Simulation summary

At the PBEsol ΔSCF on r2SCAN+rVV10 geometries level, a surface Mo atom (bonded to 2 O, H and 10 Mo; 1.1 Å below the adsorbate-free surface's top heavy atom) beside reacted GeH4 (split into GeH3 (on Mo) and H (on Mo)) on Mo(110), with half a layer of O in threefold hollows (2×1) (coverage 0.89 per nm²) (remark: its lab check passed, but had no case like this; other products may be lower) shows a Mo 3d5/2 core-electron binding energy (CEBE) from EF on a scale anchored to one measured line of 228.24 eV and a XPS chemical shift of Mo 3d5/2 from the substrate component of 0.34 eV.